Calculated properties

formula & space group & system & theory & calculated electronic band gap [eV] & experiment \\
\hline
α-SnS & Pnma & +1% uniaxial strain along [001] & HSE06 & 1.24 & unstrained SnS (orthorhombic, Pnma): band gap = 1.1 eV (approximate) \\
Mg2Zn3O5 & Imm2 & - & HSE06@PBE & 3.40 & Zn0.6Mg0.4O (alloy, wurtzite, P63mc): optical gap = 4.35 eV (film, 298 K, approximate, excitonic absorption edge, barrier layers, optical transmittance) \\
cubic PtRu7 & Im-3m, cubic & - & GGA-PBEsol & 0.00 & - \\
monoclinic NbO4Y & P2_1, monoclinic & -1.6% biaxial strain in the (100) plane & HSE06@PBE & 4.46 & unstrained NbO4Y (C2/c): optical gap = 4.4 eV (luminescence excitation spectrum) \\
tetragonal CNTaTi & P4/mmm, tetragonal & +3.6% shear strain between [001] and [100] & GGA-PBEsol & 0.00 & - \\
BaSrTi2O6 & Pm & +3% uniaxial strain along [100] & revPBE & 1.90 & Ba0.5Sr0.5TiO3 (alloy, Pm-3m): optical gap = 3.05 eV (film, spin-coated at 5500 rpm on Si(100), annealed 850 C, reflectance Tauc plot) \\
orthorhombic InNbO4 & Cmmm, orthorhombic & at 15 GPa & GGA-PBE & 2.30 & - \\
monoclinic GeSSeSn & Pm, monoclinic & +1% biaxial strain in the (001) plane & rev-vdW-DF2 & 0.84 & - \\
A15 AlMo3 & - & +2.4% biaxial strain in the (001) plane & r²SCAN & 0.00 & unstrained AlMo3 (A15, Pm-3n): band gap = 0 eV (a metal, no gap) \\
AlSc4InN6 & C2/m & - & GGA-PBEsol & 0.87 & - \\
PbSiCSn & P3m1 & at 4 GPa & rev-vdW-DF2 & 0.00 & - \\
MnCo4Ni3 & P-4m2 & +2% uniaxial strain along [001], other dimensions held & GGA-PBE & 0.00 & - \\